Computed values

| formula | symmetry | case | theory | remark | result |
|---|---|---|---|---|---|
| KTaO3 | C2/m | neutral lithium in an interstitial position, supercell of 30 atoms | r²SCAN+rVV10 | - | total magnetic moment per cell 1 Bohr magnetons |
| (110) Ba4MgIn surface | P4/mmm | thickness t = 9.0 Å | SevenNet-l3i5 (machine-learned potential) | - | specific surface energy 0.19 J m-2 |
| (001) Ba3Ca4 surface | I4/mmm | thickness t = 15.5 Å | DFT-PBEsol | - | vacuum work function 2.32 eV |
| RbK4F5 | C2/m | (110) surface, 10.8 Å film | DFT-PBEsol | - | specific surface energy 0.47 J m-2 |
| (001) Hf2TiNi2 surface | Immm | thickness t = 4.2 Å | hybrid DFT (HSE06) | doubtful: it includes the strain energy of another functional's geometry | specific surface energy 2.37 J m-2 |
| (11-20) Ti2GeN surface | R-3m | thickness t = 4.5 Å | DFT-PBEsol | - | vacuum work function 3.26 eV |
| Sc3RuPt2 | P4/mmm | neutral Pt vacancy, 24-atom cell | DFT-PBEsol | - | density of electronic states g(E) within roughly 0.4 eV on either side of the Fermi level 0.504 states/eV per atom |
| Mg2Pd3Zn | P4/mmm | - | r²SCAN-L | - | density of electronic states g(E) within roughly 0.2 eV on either side of the Fermi level 0.294 states/eV per atom |
| KTl2Br3 | C2/m | - | hybrid DFT (HSE06) | - | a 8.231 Å; b 14.30 Å; lattice parameter c 4.756 Å |
| NbCu2 | I4/mmm | - | hybrid DFT (HSE06) | - | density of electronic states g(E) within roughly 0.2 eV on either side of the Fermi level 0.649 states/eV per atom; average v_F 6.283 10⁵ m/s |
| HfTi3C2N2 | P4/mmm | neutral vacant titanium site (next to 2 C and 4 N), supercell of 32 atoms | DFT-PBEsol | - | density of electronic states g(E) within roughly 0.4 eV on either side of the Fermi level 0.252 states/eV per atom |
| Ga6Al4AsN3P6 | C2 | - | PET-OMAD-S (machine-learned potential) | - | formation energy per atom -0.46 eV/atom |